Simulation summary

Pd2Ni6N, (111) slab, approximately 8 Å thick, indexed in the unit cell of the ordered structure | HSEsol | theoretical band gap: 0.00 eV
Nb4Mn6SiGe [P-3m1, No. 164] | PET-OMat-S (machine-learned potential) | bulk modulus: 158 GPa